Computed values

Calculations on Ni2 Pb7 Sn1 in C2 with PET-OMat-S (machine-learned potential) yield a formation energy from the elements of 0.1 eV per atom.